DFT results

transition-state theory on rev-vdW-DF2//r2SCAN+rVV10 predicts that the reaction C3H9OSi* + H* → C3H10OSi at a full inhibitor layer of (diethylamino)trimethylsilane (bound by SiMe3(NEt2) + H* → SiC3H9* + C4H11N; 2.7 per nm²) on amorphous Al2O3 with 7.2 OH per nm² (1.11 nm² cell) (remark: r2SCAN+rVV10 missed its lab check on layers' densities and losses; one patch of a glass that a learned potential made; the slab has a lower form) has a Arrhenius activation energy of the forward reaction (250 °C) of 0.28 eV, a log10 of the rate constant of the forward reaction in s⁻¹ (250 °C) of 10.3, a log10 of the reverse rate constant in s⁻¹ (250 °C) of 12.4, a Arrhenius activation energy of desorption of the gaseous product (250 °C) of 0.83 eV and a log10 of the rate constant of desorption of the gaseous product in s⁻¹ (250 °C) of 10.7.

transition-state theory on optB88-vdW//r2SCAN+rVV10 predicts that the reaction C4H10O3P* + H* → BuPO3H2 at a full inhibitor layer of butylphosphonic acid (bound by BuPO3H2 + OH* → PC4H10O3* + H2O; 3.3 per nm²) on amorphous HfO2 with 6.7 OH/nm² (1.19 nm² supercell) (remark: r2SCAN+rVV10 missed its lab check on layers' densities and losses; an unconfirmed saddle; one patch of a glass that a learned potential made; other bonds change too; with estimated vibrations) has a Arrhenius activation energy of the forward reaction (250 °C) of 0.63 eV and a log10 of the rate constant of the forward reaction in s⁻¹ (250 °C) of 7.7.

transition-state theory on rev-vdW-DF2//r2SCAN+rVV10 gives the reaction C6H6N* + H* → aniline at a full inhibitor layer of aniline (bound by aniline + OH* → C6H6N* + H2O; 2.7 per nm²) on amorphous TiO2 with 4.1 OH per nm² (1.46 nm² cell) (remark: r2SCAN+rVV10 missed its lab check on layers' densities and losses; one patch of a glass that a learned potential made) a Arrhenius activation energy of the forward reaction (250 °C) of 0.41 eV, a log10 of the rate constant of the forward reaction in s⁻¹ (250 °C) of 8.7, a log10 of the reverse rate constant in s⁻¹ (250 °C) of 6.8, a Arrhenius activation energy of desorption of the gaseous product (250 °C) of 1.08 eV and a log10 of the rate constant of desorption of the gaseous product in s⁻¹ (250 °C) of 7.8.

transition-state theory on r2SCAN+rVV10 gives the reaction C5H7O2* + H* → Hacac at a full inhibitor layer of acetylacetone (enol) (bound by Hacac + OH* → C5H7O2* + H2O; 2.8 per nm²) on Cu2O(100) with 5.6 bridging OH per nm² (a model of copper's native oxide) (1.43 nm² cell) (remark: this method missed its lab check on layers' densities and losses; the saddle may be that of another motion) a Arrhenius activation energy of the forward reaction (250 °C) of 1.86 eV, a log10 of the prefactor of the forward reaction in s⁻¹ (250 °C) of 13.1, a log10 of the rate constant of the forward reaction in s⁻¹ (250 °C) of -4.8 and a log10 of the reverse rate constant in s⁻¹ (250 °C) of 11.8.

transition-state theory on rev-vdW-DF2//r2SCAN+rVV10 gives the reaction C3H9OSi* + H* → C3H10OSi at a full inhibitor layer of (dimethylamino)trimethylsilane (bound by SiMe3(NMe2) + H* → SiC3H9* + C2H7N; 3.0 per nm²) on hydroxylated monoclinic ZrO2(-111), with 4.5 bridging OH per nm² (1.33 nm² cell) (remark: r2SCAN+rVV10 missed its lab check on layers' densities and losses) a Arrhenius activation energy of the forward reaction (250 °C) of 0.38 eV, a log10 of the rate constant of the forward reaction in s⁻¹ (250 °C) of 8.5, a Arrhenius activation energy of desorption of the gaseous product (250 °C) of 1.18 eV and a log10 of the rate constant of desorption of the gaseous product in s⁻¹ (250 °C) of 7.8.

transition-state theory on r2SCAN+rVV10 gives the reaction C5H7O2* + H* → Hacac at a full inhibitor layer of acetylacetone (enol) (bound by Hacac + OH* → C5H7O2* + H2O; 3.1 per nm²) on amorphous Ta2O5 with 4.7 OH/nm² (1.27 nm² supercell) (remark: this method missed its lab check on layers' densities and losses; a higher saddle may lie on the way; one patch of a glass that a learned potential made; other bonds change too; the slab has a lower form) a Arrhenius activation energy of the forward reaction (250 °C) of 1.11 eV, a log10 of the prefactor of the forward reaction in s⁻¹ (250 °C) of 13.4 and a log10 of the rate constant of the forward reaction in s⁻¹ (250 °C) of 2.7.

transition-state theory on ωB97M-V//r2SCAN+rVV10 gives the reaction C4H10O3P* + H* → BuPO3H2 at a full inhibitor layer of butylphosphonic acid (bound by BuPO3H2 + OH* → PC4H10O3* + H2O; 3.4 per nm²) on amorphous SiO2 with 4.1 OH/nm² (1.45 nm² supercell) (remark: r2SCAN+rVV10 missed its lab check on layers' densities and losses; one patch of a glass that a learned potential made; the slab has a lower form) a Arrhenius activation energy of the forward reaction (250 °C) of 2.33 eV and a log10 of the rate constant of the forward reaction in s⁻¹ (250 °C) of -8.8.

transition-state theory on r2SCAN+rVV10 predicts that the reaction C6H4N3* + H* → benzotriazole at a full inhibitor layer of benzotriazole (bound by benzotriazole + NH2* → C6H4N3* + NH3; 3.4 per nm²) on a-Si3N4 surface bearing 4.3 NH2 groups and 4.3 NH groups per nm² (1.16 nm² supercell) (remark: this method missed its lab check on layers' densities and losses; its edge-sharing tetrahedra may be unusually reactive; one patch of a glass that a learned potential made; the products lie above the transition state; the saddle may be that of another motion; the slab has a lower form) has a Arrhenius activation energy of the forward reaction (250 °C) of 3.18 eV, a log10 of the prefactor of the forward reaction in s⁻¹ (250 °C) of 13.6, a log10 of the rate constant of the forward reaction in s⁻¹ (250 °C) of -17.1 and a log10 of the reverse rate constant in s⁻¹ (250 °C) of 12.9.

transition-state theory on r2SCAN+rVV10 gives the reaction CH3S* → CH3* + S* at a full inhibitor layer of methanethiol (bound by MeSH → CH3S* + ½ H2; 8.1 per nm²) on clean (110) surface of tungsten (1.48 nm² supercell) (remark: this method missed its lab check on layers' densities and losses; a higher saddle may lie on the way; other bonds change too) a Arrhenius activation energy of the forward reaction (250 °C) of 0.78 eV, a log10 of the prefactor of the forward reaction in s⁻¹ (250 °C) of 13.1, a log10 of the rate constant of the forward reaction in s⁻¹ (250 °C) of 5.5 and a log10 of the forward rate per site in s⁻¹, ignoring the reverse reaction (250 °C) of 5.5.